Calculated properties

formula	case	method	remark	result
elementary step CH3CCH* → CH3CC* + H* at the Al/Ir-terminated (110) surface of IrAl	-	harmonic transition-state theory on optB88-vdW//rev-vdW-DF2	the same calculation in rev-vdW-DF2 missed its lab check on barriers	log10 of the forward rate constant in s⁻¹ (200 °C) -1.1; log10 of the forward rate constant in s⁻¹ (300 °C) 1.6; log10 of the forward rate constant in s⁻¹ (400 °C) 3.6; log10 of the backward rate constant in s⁻¹ (300 °C, per site at unit coverages) 4.5; log10 of the reaction probability per collision from the gas (300 °C) 0.0
the reaction Rh(acac)* + H* → Rh* + Hacac* on Rh(211)	Hacac: acetylacetone (enol), acac: acetylacetonate	harmonic transition-state theory on RPBE//rev-vdW-DF2	the saddle is only one stage's, and another may be higher; DFT didn't follow the whole path	log10 of the forward rate constant in s⁻¹ (200 °C, per site at unit coverages) 2.3; log10 of the forward rate constant in s⁻¹ (300 °C, per site at unit coverages) 4.2; log10 of the forward rate constant in s⁻¹ (400 °C, per site at unit coverages) 5.5; log10 of the backward rate constant in s⁻¹ (300 °C, per site at unit coverages) 6.8
elementary step CH2CCHCCH* → CH2CCHCC* + H* at the Al/Rh-terminated (110) surface of RhAl	-	harmonic transition-state theory on RPBE//rev-vdW-DF2	-	log10 of the forward rate constant in s⁻¹ (200 °C) 1.7; log10 of the forward rate constant in s⁻¹ (300 °C) 3.7; log10 of the forward rate constant in s⁻¹ (400 °C) 5.2; log10 of the backward rate constant in s⁻¹ (300 °C, per site at unit coverages) 7.3; log10 of the reaction probability per collision from the gas (300 °C) -0.4
elementary step SiHCl2* → SiCl2* + H* at the Ni/Si-terminated (111) surface of NiSi	-	harmonic transition-state theory on r²SCAN+rVV10//rev-vdW-DF2	the same calculation in rev-vdW-DF2 missed its lab check on barriers	log10 of the forward rate constant in s⁻¹ (200 °C) 9.8; log10 of the forward rate constant in s⁻¹ (300 °C) 10.3; log10 of the forward rate constant in s⁻¹ (400 °C) 10.6; log10 of the backward rate constant in s⁻¹ (300 °C, per site at unit coverages) 4.7
AlF(a) → Al(a) + F(a) dissociation step on the W(110) facet	-	harmonic transition-state theory on r²SCAN+rVV10//rev-vdW-DF2	the same calculation in rev-vdW-DF2 missed its lab check on barriers	log10 of the forward rate constant in s⁻¹ (200 °C) -0.7; log10 of the forward rate constant in s⁻¹ (300 °C) 1.6; log10 of the forward rate constant in s⁻¹ (400 °C) 3.2; log10 of the backward rate constant in s⁻¹ (300 °C, per site at unit coverages) 8.9; log10 of the reaction probability per collision from the gas (300 °C) 0.0
the reaction RhCp(CO)2* → RhCp(CO)* + CO* on Si-terminated MnP-type RhSi(011) (axes b < a < c)	-	harmonic transition-state theory on rev-vdW-DF2	this method missed its lab check on barriers; the barrier may be too low, as DFT didn't follow the whole path	log10 of the forward rate constant in s⁻¹ (200 °C) 8.7; log10 of the forward rate constant in s⁻¹ (300 °C) 9.5; log10 of the forward rate constant in s⁻¹ (400 °C) 10.1; log10 of the backward rate constant in s⁻¹ (300 °C, per site at unit coverages) 3.1; log10 of the reaction probability per collision from the gas (300 °C) 0.0
the reaction CH2C* → CHC* + H* on Pt(111)	-	harmonic transition-state theory on optB88-vdW//rev-vdW-DF2	the same calculation in rev-vdW-DF2 missed its lab check on barriers	log10 of the forward rate constant in s⁻¹ (200 °C) -1.2; log10 of the forward rate constant in s⁻¹ (300 °C) 1.4; log10 of the forward rate constant in s⁻¹ (400 °C) 3.2; log10 of the backward rate constant in s⁻¹ (300 °C, per site at unit coverages) 8.0
the reaction CH3NC(CH2)N* → CH2CN* + CH3N* on Al-terminated RuAl(100)	-	harmonic transition-state theory on optB88-vdW//rev-vdW-DF2	the same calculation in rev-vdW-DF2 missed its lab check on barriers	log10 of the forward rate constant in s⁻¹ (200 °C) 1.0; log10 of the forward rate constant in s⁻¹ (300 °C) 3.2; log10 of the forward rate constant in s⁻¹ (400 °C) 4.8; log10 of the backward rate constant in s⁻¹ (300 °C, per site at unit coverages) 9.2
reaction Mo(PhEt)2* → Mo(cyclo[C(CHCH3)CHCHCHCHCH])(PhEt)* + H* on Mo(110) precovered with 4.6 H per nm²	1.75 nm² cell, PhEt: ethylbenzene	harmonic transition-state theory on optB88-vdW//rev-vdW-DF2	the same calculation in rev-vdW-DF2 missed its lab check on clean surfaces' barriers; may be too fast, as any rise to the separated fragments isn't counted	log10 of the forward rate constant in s⁻¹ (200 °C) 11.1; log10 of the forward rate constant in s⁻¹ (300 °C) 11.5; log10 of the forward rate constant in s⁻¹ (400 °C) 11.8
the reaction CH3N(CH2)CH2CN(CH3)CH3* → CH3N(CH)CH2CN(CH3)CH3* + H* on Ni(111)	-	harmonic transition-state theory on r²SCAN+rVV10//rev-vdW-DF2	the same calculation in rev-vdW-DF2 missed its lab check on barriers	log10 of the forward rate constant in s⁻¹ (200 °C) 8.8; log10 of the forward rate constant in s⁻¹ (300 °C) 9.5; log10 of the forward rate constant in s⁻¹ (400 °C) 10.1; log10 of the backward rate constant in s⁻¹ (300 °C, per site at unit coverages) 8.9
the reaction TaCl* → Ta* + Cl* on N-terminated ε-TaN(10-11)	-	harmonic transition-state theory on optB88-vdW//rev-vdW-DF2	the same calculation in rev-vdW-DF2 missed its lab check on barriers	log10 of the forward rate constant in s⁻¹ (200 °C) 4.6; log10 of the forward rate constant in s⁻¹ (300 °C) 5.9; log10 of the forward rate constant in s⁻¹ (400 °C) 6.9; log10 of the backward rate constant in s⁻¹ (300 °C, per site at unit coverages) 10.5
dissociation of adsorbed SiCl3 into SiCl2* and Cl* on Si-terminated t-WSi2(112) (tetragonal)	-	harmonic transition-state theory on optB88-vdW//rev-vdW-DF2	the same calculation in rev-vdW-DF2 missed its lab check on barriers	log10 of the forward rate constant in s⁻¹ (200 °C) 8.8; log10 of the forward rate constant in s⁻¹ (300 °C) 9.4; log10 of the forward rate constant in s⁻¹ (400 °C) 9.8; log10 of the backward rate constant in s⁻¹ (300 °C, per site at unit coverages) 6.5
N loss from TiNBr* to give TiBr* and N* on N/Ti-terminated TiN(100)	-	harmonic transition-state theory on optB88-vdW//rev-vdW-DF2	the same calculation in rev-vdW-DF2 missed its lab check on barriers; the saddle has no imaginary mode on a rigid slab	log10 of the forward rate constant in s⁻¹ (200 °C) -21.7; log10 of the forward rate constant in s⁻¹ (300 °C) -15.8; log10 of the forward rate constant in s⁻¹ (400 °C) -11.6; log10 of the backward rate constant in s⁻¹ (300 °C, per site at unit coverages) 10.9
reaction H2* + O* → OH* + H* on Mo/Si-terminated tetragonal MoSi2(110)	-	harmonic transition-state theory on rev-vdW-DF2	this method missed its lab check on barriers	log10 of the forward rate constant in s⁻¹ (200 °C, per site at unit coverages) 1.7; log10 of the forward rate constant in s⁻¹ (300 °C, per site at unit coverages) 3.5; log10 of the forward rate constant in s⁻¹ (400 °C, per site at unit coverages) 4.8; log10 of the backward rate constant in s⁻¹ (300 °C, per site at unit coverages) 8.8
dissociation of adsorbed Ta(CH2)(CH3)2Cl2 into adsorbed Ta(CH3)2Cl2 and CH2 on the Al-terminated Al3Ta(110) surface	-	harmonic transition-state theory on rev-vdW-DF2	this method missed its lab check on barriers	log10 of the forward rate constant in s⁻¹ (200 °C) 7.6; log10 of the forward rate constant in s⁻¹ (300 °C) 8.4; log10 of the forward rate constant in s⁻¹ (400 °C) 8.9; log10 of the backward rate constant in s⁻¹ (300 °C, per site at unit coverages) 3.6
the reaction IrH(PF3)* → Ir(PF3)* + H* on Si-terminated IrSi(011) (axes b < a < c)	-	harmonic transition-state theory on r²SCAN+rVV10//rev-vdW-DF2	the same calculation in rev-vdW-DF2 missed its lab check on barriers	log10 of the forward rate constant in s⁻¹ (200 °C) 3.9; log10 of the forward rate constant in s⁻¹ (300 °C) 5.5; log10 of the forward rate constant in s⁻¹ (400 °C) 6.6; log10 of the backward rate constant in s⁻¹ (300 °C, per site at unit coverages) 8.5
elementary step CH3C(C)CHC(CH3)CHO* + * → CH3C(C)CHC(CH3)CO* + H* on Ru(0001)	-	harmonic transition-state theory on optB88-vdW//rev-vdW-DF2	the same calculation in rev-vdW-DF2 missed its lab check on barriers	log10 of the forward rate constant in s⁻¹ (200 °C) 11.8; log10 of the forward rate constant in s⁻¹ (300 °C) 12.0; log10 of the forward rate constant in s⁻¹ (400 °C) 12.2; log10 of the backward rate constant in s⁻¹ (300 °C, per site at unit coverages) 5.8
reaction C2H2* → 2 CH* on Ni-terminated δ-Ni2Si(100) (axes b < a < c)	-	harmonic transition-state theory on rev-vdW-DF2	this method missed its lab check on barriers; the saddle has no imaginary mode on a rigid slab; the surface itself rearranges; the barrier may be too low, as DFT didn't follow the whole path	log10 of the forward rate constant in s⁻¹ (200 °C) -3.6; log10 of the forward rate constant in s⁻¹ (300 °C) -0.6; log10 of the forward rate constant in s⁻¹ (400 °C) 1.4; log10 of the backward rate constant in s⁻¹ (300 °C, per site at unit coverages) 5.1; log10 of the reaction probability per collision from the gas (300 °C) -0.3
the reaction CH3Br* → CH3* + Br* on Si-terminated NbSi2(10-12)	-	harmonic transition-state theory on r²SCAN+rVV10//rev-vdW-DF2	the same calculation in rev-vdW-DF2 missed its lab check on barriers	log10 of the forward rate constant in s⁻¹ (200 °C) 5.5; log10 of the forward rate constant in s⁻¹ (300 °C) 6.8; log10 of the forward rate constant in s⁻¹ (400 °C) 7.8; log10 of the backward rate constant in s⁻¹ (300 °C, per site at unit coverages) -11.2; log10 of the reaction probability per collision from the gas (300 °C) -3.9
reaction Co(iPr-dad)2* → Co(iPr-dad)* + iPr-dad* on Al/Co-terminated CoAl(110)	iPr-dad: 1,4-diisopropyl-1,4-diazabutadiene	harmonic transition-state theory on rev-vdW-DF2	this method missed its lab check on barriers; DFT didn't follow the whole path	log10 of the forward rate constant in s⁻¹ (200 °C) 7.5; log10 of the forward rate constant in s⁻¹ (300 °C) 8.8; log10 of the forward rate constant in s⁻¹ (400 °C) 9.7; log10 of the backward rate constant in s⁻¹ (300 °C, per site at unit coverages) -13.7; log10 of the reaction probability per collision from the gas (300 °C) 0.0
the reaction hfac* + CH3CH2OH* → Hhfac* + CH3CH2O* on Cu(111)	Hhfac: hexafluoroacetylacetone (enol), hfac: hexafluoroacetylacetonate	harmonic transition-state theory on optB88-vdW//rev-vdW-DF2	the same calculation in rev-vdW-DF2 missed its lab check on barriers; a lower minimum lies just before the saddle	log10 of the forward rate constant in s⁻¹ (200 °C, per site at unit coverages) 8.6; log10 of the forward rate constant in s⁻¹ (300 °C, per site at unit coverages) 9.0; log10 of the forward rate constant in s⁻¹ (400 °C, per site at unit coverages) 9.3
SiCl2F2* → SiClF2* + Cl* on the Si-terminated Mo3Si(110) surface	-	harmonic transition-state theory on r²SCAN+rVV10//rev-vdW-DF2	the same calculation in rev-vdW-DF2 missed its lab check on barriers; DFT didn't follow the whole path	log10 of the forward rate constant in s⁻¹ (200 °C) 8.4; log10 of the forward rate constant in s⁻¹ (300 °C) 9.0; log10 of the forward rate constant in s⁻¹ (400 °C) 9.4; log10 of the backward rate constant in s⁻¹ (300 °C, per site at unit coverages) 1.7; log10 of the reaction probability per collision from the gas (300 °C) -4.0
reaction AlCpI* → AlI* + (Cp)* on Al/Sc-terminated Al3Sc(111)	-	harmonic transition-state theory on rev-vdW-DF2	this method missed its lab check on barriers	log10 of the forward rate constant in s⁻¹ (200 °C) 9.2; log10 of the forward rate constant in s⁻¹ (300 °C) 9.6; log10 of the forward rate constant in s⁻¹ (400 °C) 10.0; log10 of the backward rate constant in s⁻¹ (300 °C, per site at unit coverages) 5.8
elementary step *SiBrI2 → *SiBrI + *I on the Si/Ti-terminated (131) facet of TiSi2 (C54 structure, a < b < c)	-	harmonic transition-state theory on optB88-vdW//rev-vdW-DF2	the same calculation in rev-vdW-DF2 missed its lab check on barriers	log10 of the forward rate constant in s⁻¹ (200 °C) 12.3; log10 of the forward rate constant in s⁻¹ (300 °C) 12.3; log10 of the forward rate constant in s⁻¹ (400 °C) 12.3